compound & symmetry & theory & volume [Å³ per atom] \\
\hline
MgBeZnAs2 & P3m1 & r2SCAN+rVV10 & 17.4 \\
cubic ZrFe4Al & F-43m, #216 & r²SCAN & 13.6 \\
orthorhombic Cr5O12 & Pbcn, #60 & r2SCAN+U & 14.1 \\
monoclinic S2N2 & P21/c, #14 & r2SCAN+D4 & 16.6 \\